At the r2SCAN ΔSCF on HSE06 geometries level, an O atom (bonded to 1 H at 1.00 Å, 1 C at 1.49 Å and 1 Si at 1.90 Å; bonded to the added H; 0.6 Å into the amorphous SiO2 from the interface) at an O vacancy with added H (charge +1; 0.7 Å into the amorphous SiO2 from the interface) in a stack of SiO2 on 4H-SiC(11-20) (remark: atoms' shifts narrowly missed their lab check; one small model of the interface; the passivant doesn't stay bonded at the defect) shows a ΔEB(O 1s) relative to the same atom in the defect-free system of 2.99 eV.

According to HSE06 on r2SCAN geometries, an O atom (bonded to 4 Zn; 2.97 Å from the defect) at interstitial H (charge -1; as H on metal; nearest metals Zn at 1.7 Å, Zn at 1.7 Å, Zn at 2.5 Å, Zn at 2.7 Å and In at 3.0 Å) in amorphous In-Ga-Zn-O (In:Ga:Zn = 2:1:3) (remark: such values missed their lab check; a learned potential made the glass; usually not the lowest form at this charge; includes a lasting rearrangement of the glass) has a ¹⁷O C_Q of -2.88 MHz.

At the ωB97M-V/SMD//B3LYP-D4 with no outer waters level, the aqueous [Pd(C2H3O2)2(H2O)2] complex (square planar, singlet, ligand bound by 2 carboxyl O; ligand, in any protonation state: acetate) shows a Pd–O(carboxyl) Wiberg bond index of 0.36 and a palladium–water Wiberg bond order (WBO) of 0.33.

At the PBEsol on HSE06 geometries level, Ca on Y's site next to Hf on Y's site in cubic Y2O3 (Ia-3) (charge +1, spin 1/2, on the Y site with 6 O at a mean 2.28 Å and the Y site with 6 O at a mean 2.28 Å, about C1 symmetry, nucleus: Ca with 6 O at 2.34 to 2.51 Å, part of the defect, 2.51 Å from the atom with the most spin) (remark: the isotropic part lacks core polarization) shows a ⁴³Ca Fermi contact coupling of 0.76 MHz and an anisotropic ⁴³Ca hyperfine constant b (A∥ = a + 2b) of -0.34 MHz.

At the rev-vdW-DF2 level, the reaction CH3OH* → CH3O* + H* on Ru(0001) precovered with 1.9 (Cp) per nm² (1.59 nm² cell) (remark: this method missed its lab check on clean surfaces' barriers; any barrier to entering the layer is left out) shows a TS energy vs. gas-phase reactant of -0.11 eV.

At the r²SCAN level, an O atom (bonded to 2 Ga and 1 Zn; 3.21 Å from the defect) at an O vacancy holding two H (charge +2; as one H on metal and a hydroxyl; the missing O was bonded to 1 In, 2 Ga and 1 Zn; nearest metals Ga at 1.8 Å, Ga at 2.3 Å, In at 2.4 Å, Zn at 2.8 Å and Ga at 3.4 Å) in amorphous In-Ga-Zn-O (In:Ga:Zn = 2:3:1) (remark: such values missed their lab check; a learned potential made the glass) shows a ¹⁷O C_Q of 5.69 MHz and a quadrupolar asymmetry of 0.48.

At the r2SCAN+rVV10 level, a Pt interstitial defect in hexagonal CdSe shows a Bader charge of the Pt atom in charge state +2 of 0.01 e, a Bader charge of the Pt atom in charge state +1 of -0.22 e and a Bader charge of the Pt atom in charge state 0 of -0.43 e.

According to HSE, a Co interstitial defect in α-Bi2Te3 (remark: a lower state may be missing; a further charge may be stable; this method missed its lab check) has a q_max (stable charge states) of 2 e and a lowest stable charge state of 0.00 e.

At the r2SCAN-D4//ωB97X-D3(BJ) level, the gas-phase dissociative ionization e⁻ + AsMe2(NHtBu) → AsMe2⁺ + NHtBu + 2 e⁻ (remark: not checked against measurements) shows a 0 K thermochemical threshold energy of 10.42 eV.

At the RPBE level, N at the coincidence interface of Ir(111) with N-terminated WC-type TaN(0001) (one solute atom per 1.02 nm², matched at 16:13 surface cells, rotated by 13.9°, TaN strained by 2.7% and 2.7%) (remark: not checked against measurements; an idealized interface, with no sites tried inside the TaN) shows an impurity segregation energy at the preferred site with respect to an interstitial position in bulk Ir (negative = exothermic) of -1.49 eV.

At the HSE level, the Zr-Al pair (Zr_La–Al_La) in hexagonal La2O3 (charge 0, spin 1/2, about Cs symmetry, nucleus: Al with 4 O at 1.78 to 1.84 Å, 1 Zr at 3.12 Å and 2 La at 3.23 Å, part of the defect, 3.12 Å from the atom with the most spin) (remark: this charge is never the stable one; the isotropic part lacks core polarization) shows an aluminum-27 A-tensor principal value closest to zero of 42.9 MHz, an intermediate-magnitude principal component of A(²⁷Al) of 43.5 MHz and a largest-magnitude principal component of A(²⁷Al) of 45.1 MHz.

According to r2SCAN+rVV10//rev-vdW-DF2, the reaction Pt(CH3)2(CO)2* → Pt(CH3)(CO)2* + CH3* on Si-terminated PtSi(011) (axes b < a < c) precovered with 17.7 Pt per nm² (1.58 nm² cell) (remark: the same calculation in rev-vdW-DF2 missed its lab check on clean surfaces' barriers) has a TS energy vs. gas-phase reactant of -2.28 eV.